Calculated properties

crystal; symmetry; system; method; result
Si2CN4; Aea2, orthorhombic; silver-on-carbon substitution; DFT-HSE06; "Ag–N nearest-neighbour bond length for charge -2 2.00 Å; Ag off-site displacement, q = -2 0.79 Å; Ag–N nearest-neighbour bond length for charge -3 2.05 Å; Ag off-site displacement, q = -3 0.79 Å"
YAl3N4; Cm, monoclinic; silver-on-yttrium substitution, an ordered alloy; DFT-HSE06; "Ag–N nearest-neighbour bond length for charge -2 2.23 Å; Ag off-site displacement, q = -2 0.15 Å"